reduced-density amorphous InGaZnO4 (ρ = 5.53 g cm⁻³), Ga atom (bonded to 4 O; 3.93 Å from the defect) at an O vacancy holding one H (charge -1; as H on metal; the missing O was bonded to 1 In, 1 Ga and 2 Zn; nearest metals Zn at 1.9 Å, Ga at 1.9 Å, In at 2.3 Å, Zn at 2.4 Å and Ga at 3.5 Å) | LAK on r2SCAN geometries (remark: such values missed their lab check; a learned potential made the glass; it may ionize in a larger cell; metals trap two of the electrons, and in HSE06 such forms are almost never as stable as charge +1) | quadrupole coupling C_Q of ⁷¹Ga: -14.1 MHz